SnCO4 (C2/m) by PBE (remark: doubtful) → hole mass (harmonic mean over directions) 2.277 m_e